compound  theory  remark  Hf-N separation at the saddle point for the dissociating bond [angstrom]  net QTAIM charge on the adsorbate in the transition state [e]  zero-point energy contribution to the forward activation barrier [eV]
reaction Hf(N(CH3)2)2* → Hf(N(CH3)2)* + N(CH3)2* on Si-terminated HfSi(210) (axes b < c < a)  rev-vdW-DF2  the saddle has no imaginary mode on a rigid slab  4.04  -0.23  -0.02